Calculated properties

MVS predicts that rhombohedral C3H12InN in R3m (remark: doubtful) has an orientationally averaged effective hole mass (harmonic average) of 2.417 m0.
rVV10 predicts that CH7Ga3O in P-1 (remark: without LO-TO splitting) has an ω_max(Γ) of 2080 cm⁻¹.
PBEsol predicts that orthorhombic PdSiS in Pca21 has a bulk elastic modulus of 138 GPa.
PBEsol predicts that trigonal Sc2YO3 in P-3m1 has a N(E) within ~0.2 eV of EF of 0.391 states/eV per atom.
BEEF-vdW gives Ta2Si3 in C2/m a calculated energy band gap of 0.00 eV.
MS-PBEl predicts that triclinic Sn2Ba7Li2P12O40 in P-1 has a calculated min. direct gap of 4.609 eV.
rVV10 predicts that rhombohedral V2Se3Te in R3m has an atomic volume of 22.2 Å³ per atom.
r2SCAN predicts that orthorhombic Mo3CAs in Cmcm (+0.5% (001) biaxial strain) has a maximum distance from Mo to its first-shell neighbors of 2.130 Å and a lattice strain perpendicular to the (001) planes of -0.397 %.